First-principles data

With TASK, we obtain for a complex of one oxygen vacancy and 2 hydrogen atoms near the interface of orthorhombic-phase Hf0.5Zr0.5O2(100) on amorphous Al2O3 (0.0 Å into the a-Al2O3 from interface 1) (remark: one site in one model; the same calculation in HSE06 missed its lab check) an ε(+2/0) − E_VBM (orthorhombic Hf0.5Zr0.5O2) of 3.30 eV and an ε(0/-2) − E_VBM (orthorhombic Hf0.5Zr0.5O2) of 4.84 eV.

Calculations on an ordered monolayer of the carboxylic acid C8H8O2 (R-COOH → RCOO* + ½ H2, R = benzyl) on clean Cu(111) (Γ = 4.55 molecules nm⁻², 2/cell) with rev-vdW-DF2 (remark: not checked against measurements) yield a reaction energy per molecule relative to the uncoated surface and gas-phase molecules (negative = favorable) of -1.02 eV, a reaction energy per unit area relative to the uncoated surface and gas-phase molecules (negative = favorable) of -4.6 eV/nm² and a bare-surface work function Φ_0 of 5.07 eV.

With optB86b-vdW on r²SCAN geometries, we obtain for vacancy-assisted Cd migration in Al (Fm-3m, cubic) (Al-site substitutional–vacancy pair, vacancy also on the Al site) (remark: not checked against measurements) a 3D migration barrier of 0.57 eV, a peak energy of the highest impurity–vacancy exchange step, measured from the most strongly bound impurity–vacancy pair of 0.28 eV and an E_b(solute–vacancy), with E_b > 0 for attraction of 0.10 eV.

With r2SCAN meta-GGA, we obtain for Zn_{i} migration in zincblende GaP (F-43m, cubic) (path: the lowest for long-range travel, charge +2) (remark: not checked against measurements) a migration barrier of 0.63 eV, a volume of migration, defined as +∂E_m/∂p of -0.6 Å3, a dE_m/dε for in-plane biaxial strain, (001) plane (ε > 0 in tension) of 4 meV/%, a (∂E_m/∂ε)_min over orientations, uniaxial stress along [110], tension positive of -6 meV/% and a highest change in migration barrier per unit tensile strain over all orientations, uniaxial stress along [110] of 10 meV/%.